{"compound": "Co4 Fe1", "space_group": "I4/m", "method": "r2SCAN meta-GGA", "magnetic moment per atom [μ_B/atom]": 2.10, "measured": "Fe0.2Co0.8 (alloy): saturation moment per atom = 1.95 μB"}
{"compound": "Ir1 Nb1", "system": "(101) thin film, approximately 9 Å thick, with Mn on the outermost Nb sites", "method": "MGGAC", "magnetic moment per atom [μ_B/atom]": 0.88}
{"compound": "Co1 Ga1 Ru1 V1", "space_group": "F-43m", "system": "(110) facet, 6.2 Å slab", "method": "WC", "remark": "doubtful", "magnetic moment per atom [μ_B/atom]": 0.00}
{"compound": "inverse Heusler Mn2CoGa", "system": "(110) facet, 6.0 Å slab", "method": "HSE06 hybrid DFT", "magnetic moment per atom [μ_B/atom]": 2.17}
{"compound": "Al2 Mn2 V3", "space_group": "R-3m", "system": "(10-11) facet, 3.5 Å slab", "method": "DFT (PBEsol)", "magnetic moment per atom [μ_B/atom]": 0.95}
{"compound": "Mn2 Nb1 V1", "space_group": "P4/mmm", "system": "(110) facet, 8.3 Å slab", "method": "vdW-DF2", "remark": "doubtful: the run may have ended in a false, metastable or unconverged electronic or spin state", "magnetic moment per atom [μ_B/atom]": 0.02}
{"compound": "CoNiCu", "space_group": "P4mm", "system": "(110) surface, 3.5 Å film", "method": "optB88-vdW", "magnetic moment per atom [μ_B/atom]": 0.80}
{"compound": "Cu1 F4 Pb1", "space_group": "C2/m", "method": "optPBE-vdW", "magnetic moment per atom [μ_B/atom]": 0.17}
{"compound": "Fe2 Si4 Zr3", "space_group": "C2/m", "system": "(010) facet, 7.8 Å slab", "method": "DFT (PBEsol)", "magnetic moment per atom [μ_B/atom]": 0.24}
{"compound": "Co1 Cu8", "space_group": "I4/mmm", "system": "(001) facet, 3.6 Å slab", "method": "DFT (PBEsol)", "magnetic moment per atom [μ_B/atom]": 0.19}
{"compound": "PtNi3", "space_group": "C2/m", "system": "(010) surface, 6.5 Å film", "method": "HSE06 hybrid DFT", "remark": "doubtful: the cells may be in different spin or electronic states, so their differences needn't come from the stated change", "magnetic moment per atom [μ_B/atom]": 0.85}
{"compound": "Ca1 Cl4 Mn1", "space_group": "P2/m", "method": "r2SCAN+rVV10", "magnetic moment per atom [μ_B/atom]": 0.83}